Computed values

1. wurtzite zinc oxide, nearest-neighbor Ga_Zn–N_O pair, charge +1, spin 1/2, about Cs symmetry, nucleus: Zn with 3 O at 1.96 to 1.99 Å and 1 N at 2.00 Å, 2.0 Å from the atom with the most spin, mean of 2 alike: PBEsol on HSE06 geometries ⁶⁷Zn electric quadrupole coupling e²qQ/h 9.94 MHz, local spin population from Voronoi analysis 0.026 electrons